First-principles data

formula & system & functional & remark & result \\
\hline
(0001) surface of β-Si$_3$N$_4$ with NH$_2$ and NH coverages of 6.0 and 6.0 nm⁻² & C atom (in CO; bonded to O, and to N and Si of the surface) of reacted CO (turned into CH2NO (with NH2 from the slab, on Si)), coverage 0.67 × 10¹⁴ cm⁻² & HSE06 ΔSCF on r²SCAN+rVV10 geometries & not checked against measurements; other products may be lower; less sure, as electrons probably drifted into a level that the hole pulls down & core-level C 1s binding-energy shift (relative to C bonded to O in gaseous CO) -5.43 eV \\
GaN(0001)-2×2, N adatom structure, H-covered & reaction H* + H* → H2(g) (recombinative desorption) at an adatom and the nearest rest atom (N-H and Ga-H), 1.05 nm² simulation cell & ωB97M-V//r²SCAN+rVV10 & not checked against measurements & reaction energy (to the separated products) 3.21 eV; reaction energy (to the adsorbed products, before desorption) 3.01 eV; desorption energy of the gaseous product 0.20 eV \\